Computed values

amorphous HfO2 with 6.7 OH per nm², reaction O-H* + Hf(NMe2)4 → O-Hf(NMe2)3* + HNMe2 (Hf(NMe2)4 = tetrakis(dimethylamido)hafnium) at a full inhibitor layer of 1-octanethiol (bound by OctSH + OH* → C8H17S* + H2O; 4.2 per nm²), less one molecule per cell,, 1.19 nm² cell, gas at 10 Pa by transition-state theory on HSE06-D3(BJ)//r²SCAN+rVV10 (remark: not checked against measurements; a surface atom is drawn up, over an unknown barrier; an unconfirmed saddle; one patch of a glass that a learned potential made; the separated products may be too high; with estimated vibrations) -> log10 of the site-normalized net reaction rate in s⁻¹ at 150 °C, with competing channels neglected -19.2, log10 of the site-normalized net reaction rate in s⁻¹ at 250 °C, with competing channels neglected -16.6, log10 of the site-normalized net reaction rate in s⁻¹ at 350 °C, with competing channels neglected -14.7
clean TiN(100), reaction [C4H9S]* + GaMe3 → Me* + [C4H9S]GaMe2 (GaMe3 = trimethylgallium) at a full inhibitor layer of butanethiol (bound by BuSH → C4H9S* + ½ H2; 5.6 per nm²), less one molecule per cell,, lateral cell area 1.78 nm², under 10 Pa of gas by transition-state theory on rev-vdW-DF2//r²SCAN+rVV10 (remark: not checked against measurements; from a constrained structure, not a true saddle; in the adsorbed product the ligand only bridges to the surface; the products lie above the transition state; the reference layer relaxed to a lower form; the separated products may be too high; the top may be a constrained point on the way into the layer; with estimated vibrations) -> log10 of the site-normalized net reaction rate in s⁻¹ at 150 °C, with competing channels neglected -13.1, log10 of the site-normalized net reaction rate in s⁻¹ at 250 °C, with competing channels neglected -9.5, log10 of the site-normalized net reaction rate in s⁻¹ at 350 °C, with competing channels neglected -7.3